Au1 Bi1 Ca1 Se3 (space group P2_1/m), (001) surface, film 9.5 angstroms in thickness by PBEsol → calculated direct gap E_g,dir 0.457 eV
skutterudite LaPt4Ge12, neutral H(i), periodic cell with 34 atoms by r2SCAN → greatest distance moved by any host atom 0.298 angstrom
Ni3 Sb1 (space group I4/mmm), (100) surface, film 9.2 angstroms in thickness by r2SCAN → mean nearest-neighbor separation 2.512 angstrom, vertical distance between the film's topmost and bottommost nuclei 7.627 angstrom, closest atom–atom distance 2.449 angstrom
Hf2TiNi (space group P4/mmm), Nb substituting for Hf, 1 in 16 by r2SCAN+rVV10 (remark: doubtful: the cells may differ in a second way, such as a distortion that only some of them made, so their differences needn't come from the stated change) → energy of substitution 0.26 eV
LaNiAu2 (space group Cmcm), (110) surface, 11.5 Å film by vdW-DF3-opt2 → mean density of states in a window of roughly ±0.2 eV centred on E_F 0.561 states/eV per atom
Al2 C4 Nb1 Ti5 (space group P-3m1) by LDA → mean density of states in a window of roughly ±0.4 eV centred on E_F 0.349 states/eV per atom
ordered Ga1.5Al0.5NAs (space group P1) by r2SCAN (remark: doubtful: the average over energy may be far from the value at the Fermi level itself, and can even change the other way) → mean density of states in a window of roughly ±0.4 eV centred on E_F 0.075 states/eV per atom
Nb1 Ni2 (space group I4/mmm), (001) surface, film 3.9 angstroms in thickness by r2SCAN → WF 4.91 eV
Co3 Zn1 (space group P4/mmm), neutral v(Co) (next to 12 Co), periodic cell with 32 atoms by r2SCAN → mean density of states in a window of roughly ±0.4 eV centred on E_F 0.672 states/eV per atom, spin polarization near the Fermi level -61.38 %, net spin magnetic moment per cell 40.46 Bohr magnetons, largest local spin magnetic moment μ_spin 1.961 Bohr magnetons
Al4 Co3 Cu1 (space group P4/mmm) by PBEsol → bulk elastic modulus 174 GPa
TiIrSi (space group Pnma) by HISS (remark: doubtful: the average over energy may be far from the value at the Fermi level itself, and can even change the other way) → mean density of states in a window of roughly ±0.4 eV centred on E_F 0.475 states/eV per atom
MnS (space group Cmc21) by LDA → largest local spin magnetic moment μ_spin 4.256 Bohr magnetons; vs lab value: MnS (α, Fm-3m): ordered moment 5 μB (for Mn, 4.2 K)
ScInGaN3 (space group C2/m), Al substituting for Ga (site 1 of 2), 1 in 4 by r2SCAN → calculated largest spacing between adjacent energy levels near the Fermi level 2.091 eV, calculated energy gap between occupied and unoccupied states 2.091 eV
Cs2 Se4 Tl1 V1 (space group I-42m) by PET-OMAD-S+D3(BJ) (machine-learned potential) → stiffness matrix element C11 46.56 GPa, stiffness matrix element C12 6.93 GPa, stiffness matrix element C13 6.07 GPa, stiffness matrix element C33 58.98 GPa, stiffness matrix element C44 0.56 GPa
O2 Sn1 V1 (space group R-3m), Pb(Sn), 25% Pb doping by TM → mean density of states in a window of roughly ±0.4 eV centred on E_F 0.558 states/eV per atom, spin polarization near the Fermi level 80.21 %, net spin magnetic moment per cell 7.465 Bohr magnetons, largest local spin magnetic moment μ_spin 1.758 Bohr magnetons
Co1 Mn2 Ni1 (space group I-4m2), (100) surface, film 5.2 angstroms in thickness by PBEsol (remark: doubtful) → mean nearest-neighbor separation 2.376 angstrom, vertical distance between the film's topmost and bottommost nuclei 3.582 angstrom, closest atom–atom distance 2.330 angstrom
wurtzite carborundum, W(Si), substitution level 1/36 by r2SCAN → net spin magnetic moment per cell 2 Bohr magnetons
Ag1 F5 Rh1 (space group C2/c), neutral v(F) (site 2 of 3), 28-atom simulation cell, with respect to the elemental phases by PBEsol → formation energy 2.79 eV
Cu2 Pd1 Sc8 (space group C2/m), (110) surface, film 4.5 angstroms in thickness by r2SCAN → WF 3.06 eV
Ge3 Ti4 W1 (space group I4/mcm), (101) surface, film 11.3 angstroms in thickness by HSE06 → calculated energy band gap 0.00 eV
niobium(II) sulfide (space group P-3m1), Ti(Nb), substitution level 1/18 by SG4 → mean density of states in a window of roughly ±0.4 eV centred on E_F 0.602 states/eV per atom
Ag2 As2 Ca1 Li2 (space group R-3m), (10-11) surface, film 7.5 angstroms in thickness by PBEsol → electron affinity (EA) 3.27 eV
Al5 Mo1 Rh1 W1 (space group P4/mmm), Cd(Al) (next to 6 Al, 2 Mo, 2 Rh and 2 W), substitution level 1/20 by WC → mean density of states in a window of roughly ±0.4 eV centred on E_F 0.686 states/eV per atom
Se1 Te1 (space group P2_12_12_1), (001) surface, film 11.2 angstroms in thickness by LDA (remark: doubtful: it includes the strain energy of another functional's geometry) → surface energy γ 0.22 J m⁻²
LiAl2In3S4Se4 (space group P-4) by r2SCAN → effective mass of electrons 0.24 m_0
Al6 Au2 Pd1 (space group Immm), (100) surface, film 8.5 angstroms in thickness by LDA (remark: doubtful: it includes the strain energy of another functional's geometry) → surface energy γ 1.45 J m⁻²
O4 Sc4 Se4 Ti1 (space group C2/m), (100) surface, film 6.6 angstroms in thickness by PBEsol → mean density of states in a window of roughly ±0.2 eV centred on E_F 0.378 states/eV per atom
Pb7Se6Te (space group C2/m), (100) surface, 13.6 Å film by HSE06 → calculated energy band gap 1.36 eV
silicon(IV) oxide (space group P1), Fe(Si) (site 4 of 4), substitution level 1/8 by HSE06 → calculated energy gap between occupied and unoccupied states 2.440 eV, net spin magnetic moment per cell 4 Bohr magnetons, largest local spin magnetic moment μ_spin 3.233 Bohr magnetons
ordered Al0.5Ga0.5BiS2 (space group C2/m) by PBEsol → D_calc 6.082 g/cm³, mean nearest-neighbor separation 2.498 angstrom, cell parameter a 12.21 angstrom, lattice parameter b 7.045 angstrom, unit cell dimension c 8.418 angstrom, lattice parameter β (conventional cell) 104.1 deg
Cu2 Pt7 (space group P-31m), neutral v(Cu), periodic cell with 27 atoms by PBEsol → mean density of states in a window of roughly ±0.4 eV centred on E_F 1.142 states/eV per atom
Ga3 Pd1 Rh2 Sc3 (space group P31m), neutral Ga(Rh), periodic cell with 27 atoms by rev-vdW-DF2 → mean density of states in a window of roughly ±0.4 eV centred on E_F 0.616 states/eV per atom